First-principles data

Formula; Case; Theory; Remark; Result
hydroxylated α-Al2O3(0001), with 15.3 bridging OH per nm²; band of the symmetric C-H stretch of CH2 bonded to two C (one mode per cell) at the reacting site after the step O-H* + Ru(EtCp)2 → O-Ru(EtCp)* + EtCpH, 1.4 nm² cell; DFT (PBEsol); "not checked against measurements; the product may have lower forms; rough, from few k-points"; IR intensity per cell summed over both in-plane directions 47 km/mol
a-In–Ga–Zn–O with cation ratio In:Ga:Zn = 1:2:1; O atom (bonded to 2 Ga and 1 Zn at 1.81 to 1.95 Å), quenched sample no. 6, free of defects; DFT (r2SCAN); "such values missed their lab check; a learned potential made the glass"; "¹⁷O QCC (C_Q) 4.85 MHz; η (EFG) 0.11"
B3 AlSb; molybdenum incorporated on the aluminum sublattice, charge state +1, 2 unpaired electrons, free-carrier scattering neglected, defect concentration 1 × 10²⁰ cm⁻³; r2SCAN + T-matrix and Boltzmann transport; "this method missed its lab check on dopants that give free carriers; the defect's scattering is probably a little low; leaves out scattering by the defect's spin or reorientation"; "κph at T = 200 K 38.6 W/(m K); κph at T = 400 K 22.8 W/(m K); κph at T = 600 K 16.1 W/(m K)"
zinc-blende GaP; sulfur–sulfur complex (S_P–S_P), charge +1, spin 1/2, about C2v symmetry, nucleus: P with 4 Ga at 2.35 to 2.39 Å, 2.39 Å from the atom with the most spin, mean of 2 alike; hybrid DFT (HSE06); "this charge is never the stable one; the isotropic part lacks core polarization"; "isotropic ³¹P hyperfine coupling constant 137 MHz; b(³¹P) (A∥ = a + 2b) 18.1 MHz"
monoclinic (P21/c) ZrO2 with Ba on 3.12% of the cation sites and W on 3.12% of the cation sites; stress-free, one quasi-random Zr30BaWO64 cell; r2SCAN+rVV10; -; "monoclinic cell angle 98.7 deg; cell volume divided by the number of cation sites 35.23 Å³"
4H-SiC; hydrogen in an interstitial position adjacent to vanadium incorporated on the silicon sublattice, 4H polytype, charge -1, spin 1/2, on the hexagonal site of Si, about Cs symmetry, nucleus: Si with 4 C at 1.84 to 1.89 Å, 3.13 Å from the atom with the most spin, mean of 2 alike; PBEsol on HSE06 geometries; "a mean over unlike nuclei or directions; the isotropic part lacks core polarization"; "²⁹Si isotropic hyperfine coupling constant -22.3 MHz; b(²⁹Si) (A∥ = a + 2b) -1.28 MHz"
SiHCl3(ads) → SiCl3(ads) + H(ads) on MoSi2(112) (tetragonal, Si termination, F precoverage 16.9 nm⁻²); lateral cell area: 1.24 nm²; r2SCAN+rVV10//rev-vdW-DF2; "the same calculation in rev-vdW-DF2 missed its lab check on clean surfaces' barriers; the layer has a lower arrangement that the search missed; the surface itself rearranges; the layer rearranges into a higher form than its reference, and a lower one may exist; may include a further rebuilding of the surface; further bonds break past the saddle"; "transition-state energy relative to the gas-phase reactant 3.29 eV; change in transition-state energy from the clean surface, with both energies relative to the gas 3.11 eV"
dissociation of adsorbed TaCl into adsorbed Ta and Cl on the Al-terminated Al3Ta(110) surface precovered with 2.9 I per nm²; lateral cell area: 1.4 nm²; harmonic transition-state theory on rev-vdW-DF2; "this method missed its lab check on clean surfaces' barriers; an adsorbed state may be short-lived"; "log10(kf/s⁻¹) at 200 °C 7.7; log10(kf/s⁻¹) at 300 °C 8.5; log10(kf/s⁻¹) at 400 °C 9.1; log10 of the reverse rate constant in s⁻¹ at 300 °C, per site at unit coverages 10.0"
m-HfO2(-111) surface without adsorbates; "band of the rock of CH3 bonded to Si (the 2nd highest in wavenumber of 3 such; one mode per cell) at the reacting site after the step SiMe2(NMe2)2 → SiMe2(NMe2)* + NMe2*, A_cell = 1.3 nm²"; DFT (PBEsol); "not checked against measurements; the product may have lower forms"; infrared intensity I⊥ (per cell, field perpendicular to the surface plane) 0.0 km/mol
hydroxylated m-ZrO2(-111) (4.5 bridging OH nm⁻²); reaction O-H* + ZrCp(NMe2)3 → O-Zr(C5H5)(NMe2)2* + HNMe2 (first ligand exchange), lateral cell area of 1.33 nm²; ωB97M-V//r2SCAN+rVV10; "r2SCAN+rVV10 missed its lab check on barriers; the path ends above the lowest product, and the step's own rise may be far lower; the saddle covers only part of the step; the saddle may be that of another motion"; maximum uphill energy along the full pathway through desorption, from any state to any later one 0.28 eV
GaN(10-10), with one NH2 on each top Ga and one H on each top N, after replacing 6.1 NH2 per nm² by Br; reaction NH2(surface) + HBr(g) → Br(surface) + NH3(g), 0.99 nm² cell; RPBE//r2SCAN+rVV10; not checked against measurements; "ΔEr averaged over coverage from 0 to this value -0.76 eV; coverage-averaged reaction energy, 4.1 nm⁻² → this coverage -0.36 eV"
perovskite-type BaTiO3 in which lanthanum replaces 4 of the barium atoms and gallium replaces 4 of the titanium atoms in 8 formula units; one special quasirandom structure, stress-free; DFT-LDA; not checked against measurements; E_form from 0.5 perovskite-type BaTiO3 and 0.5 perovskite-type LaGaO3 40.2 meV per formula unit
a-In–Ga–Zn–O with cation ratio In:Ga:Zn = 1:3:6; "O atom (bonded to 2 In and 2 Zn; 3.47 Å from the defect) at interstitial H (charge -1; as a hydroxyl; nearest metals Zn at 2.5 Å, Ga at 2.5 Å, Zn at 2.5 Å, Ga at 2.7 Å and Zn at 3.0 Å)"; DFT (r2SCAN); "such values missed their lab check; a learned potential made the glass; metals trap two of the electrons, and in HSE06 such forms are almost never as stable as charge +1; includes a lasting rearrangement of the glass"; "¹⁷O QCC (C_Q) -2.82 MHz; η (EFG) 0.50"
α-cristobalite SiO2(101) with 4.9 single silanols per nm²; "reaction O-SiH(NMe2)2* + NH3 → O-Si(NH2)(NMe2)2* + H2 (co-reactant's ligand exchange; following O-H* + SiH(NMe2)3 → O-SiH(NMe2)2* + HNMe2; the grafted Si is bonded to one O of the surface), 1.63 nm² cell"; transition-state theory on rev-vdW-DF2//r2SCAN+rVV10; "r2SCAN+rVV10 missed its lab check on barriers; a higher saddle may lie on the way"; "lg(k/s⁻¹) for passage over the barrier from the adsorbed state at 300 °C -1.9; lg(k/s⁻¹) for passage over the barrier from the adsorbed state at 400 °C 0.0"
fluorinated anatase TiO2 (101) surface bearing 5.2 terminal F/nm² and 5.2 bridging F/nm², after 3.4 O/nm² were each substituted by 2 F; reaction O(surface) + F2(g) → 2 F(surface) + 1/2 O2(g), A = 1.16 nm² per surface cell; HSE06//r2SCAN+rVV10; "not checked against measurements; a rebuilt layer, which a real surface needn't reach"; ΔEr averaged over coverage from 0 to this value -3.91 eV
a-InGaO (In:Ga = 1:1); "O atom (bonded to 2 In and 1 Ga; 2.67 Å from the defect) at an O vacancy holding two H (charge +2; as one H on metal and a hydroxyl; the missing O was bonded to 3 In and 1 Ga; nearest metals In at 2.0 Å, In at 2.2 Å, Ga at 2.4 Å, In at 2.8 Å and In at 3.8 Å)"; LAK on r2SCAN geometries; "such values missed their lab check; a learned potential made the glass"; ¹⁷O QCC (C_Q) 4.61 MHz